Calculated properties

According to r²SCAN, the (3,1) single Shockley-type stacking fault on (0001) in SiC (space group No. 186) (4H polytype, Zhdanov numbers counted towards the Si face, with 10×10²⁰ free electrons per cm³) (remark: not checked against measurements) has a fault energy of -38.6 mJ/m².